First-principles data

HSE06 run on wurtzite aluminium nitride (space group P6₃mc, No. 186), Al-site Na (Na(Al)), charge +2, spin 1, about C3v symmetry, nucleus: N with 3 Al at 1.91 Å and 1 Na at 2.28 Å, 3.58 Å from the atom with the most spin (remark: the ground state is unsure; may be spin-contaminated) finished: isotropic ¹⁴N hfcc = -9.27 MHz, ¹⁴N anisotropic hyperfine constant b (A∥ = a + 2b) = -17.1 MHz, ¹⁴N nuclear quadrupole coupling constant = 5.70 MHz, quadrupolar asymmetry parameter η_Q = 0.00, net unpaired spin inside the atomic Voronoi polyhedron = -0.733 electrons, spin-up minus spin-down s occupation in the atom's PAW sphere = -0.016 electrons
DD-PBE0 on HSE06 geometries run on alpha-gallium mononitride, Zn–Ca complex (Zn(Ga)–Ca(Ga)), charge -1, spin 1/2, about Cs symmetry, nucleus: N with 2 Ga at 1.92 Å, 1 Zn at 2.03 Å and 1 Ca at 2.23 Å, with the most spin finished: isotropic ¹⁴N hfcc = 25.4 MHz, ¹⁴N anisotropic hyperfine constant b (A∥ = a + 2b) = 34.5 MHz, ¹⁴N nuclear quadrupole coupling constant = 3.91 MHz, net unpaired spin inside the atomic Voronoi polyhedron = 0.729 electrons
DD-PBE0 on HSE06 geometries run on cubic boron nitride, B-site Si (Si(B)), charge 0, spin 1/2, about C3v symmetry, nucleus: N with 4 B at 1.55 to 1.57 Å, 3.94 Å from the atom with the most spin, mean of 3 alike (remark: this charge is never the stable one; the cell is far too small for this state) finished: isotropic ¹⁴N hfcc = 16.7 MHz, ¹⁴N anisotropic hyperfine constant b (A∥ = a + 2b) = 0.01 MHz, ¹⁴N nuclear quadrupole coupling constant = -0.16 MHz, net unpaired spin inside the atomic Voronoi polyhedron = 0.005 electrons